| Formula | Symmetry | Functional | K_0 [GPa] |
|---|---|---|---|
| NbAg2Au | I4/mmm | r2SCAN meta-GGA | 155 |
| Cu2HgGeS2Te2 | Fmm2 | PET-OMat-S (machine-learned potential) | 52 |
| OsGaIn | No. 107 | PET-OMat-S (machine-learned potential) | 128 |
| CoNi2Al | No. 166 | PET-OMat-S (machine-learned potential) | 168 |
| Cd2Hg2ZnTe5 | Imm2 | PET-OMat-S (machine-learned potential) | 34 |
| calcium disulfide | No. 15 | DFT (PBEsol) | 52 |
| Ba3Sr3SSe3Te2 | No. 8 | PET-OMAD-S+D3(BJ) (machine-learned potential) | 42 |
| HfMoN2 | No. 51 | DFT (PBEsol) | 318 |
| CdZn4S4Te | No. 160 | PET-MAD-S 1.6 (machine-learned potential) | 64 |
| RuNi2Al2Ge | No. 139 | DFT (PBEsol) | 188 |
| Hg8S3SeTe4 | No. 156 | DFT (PBEsol) | 47 |
| Rb3Cd2Cl7 | No. 139 | SevenNet-0 (machine-learned potential) | 22 |